formula, method, remark, decadic logarithm of k∞ in s⁻¹ at a temperature of 200 °C, decadic logarithm of k∞ in s⁻¹ at a temperature of 300 °C, decadic logarithm of k∞ in s⁻¹ at a temperature of 400 °C
gas-phase reaction ZnCl(OEt) → ZnHCl + MeCHO, transition-state theory on r2SCAN-D4//PBE0-D3(BJ), not checked against measurements, -1.7, 0.9, 2.7
gas-phase reaction ZnCl(NHtBu) → ZnCl(NH2) + Me2C=CH2, transition-state theory on r2SCAN-D4//PBE0-D3(BJ), not checked against measurements, -15.2, -10.2, -6.7
gas-phase reaction Sn(NEt2)4 → SnH(NEt2)3 + EtN=CHMe, transition-state theory on ωB97M-V//PBE0-D3(BJ), not checked against measurements, -10.8, -6.6, -3.6
gas-phase reaction Cu(OMe) → CuH + HCHO, transition-state theory on ωB97M(2)//PBE0-D3(BJ), not checked against measurements, 0.8, 2.9, 4.4